[GGA-PBEsol] orthorhombic PdSn₄ (0 0 1) in Ccce, film thickness 12.8 Å: work function Φ = 4.30 eV
[GGA-PBE] antifluorite diberyllium boride (1 1 1), film thickness 15.8 Å: work function Φ = 4.11 eV
[DFT-LDA] PtZnAl4 in I422, (100) surface, 9.2 Å film: work function Φ = 4.26 eV
[GGA-PBE] NbS2, neutral S vacancy in a sheet, 36-atom cell: work function Φ = 5.86 eV
[GGA-PBEsol] EuGe2-type CaSi2 in P-3m1, (11-20) surface, 7.7 Å film: work function Φ = 3.91 eV
[GGA-PBE] tetragonal As₄Mo₅ (1 1 0) in I4/m, film thickness 20.5 Å: work function Φ = 4.16 eV
[GGA-PBE] Si₄TaW, (010)-oriented slab, thickness ≈ 8 Å, indexed as {001} in the underlying tetragonal cell, Ge substituted for the outermost Si: work function Φ = 4.17 eV
[GGA-PBE] WSn2 in P6222, (0001) surface, 12.5 Å film: work function Φ = 4.18 eV